Computed values

Formula & Theory & Remark & Activation barrier from the adsorbed reactant [eV] \\
\hline
CCO* → CO* + C* on Mo(110) & r2SCAN+rVV10//rev-vdW-DF2 & the same calculation in rev-vdW-DF2 missed its lab check & 0.89 \\
CC(O)O* → CO$_{2}$* + C* on Ru(10$\bar{1}$5) & optB88-vdW//rev-vdW-DF2 & the same calculation in rev-vdW-DF2 missed its lab check & 1.08 \\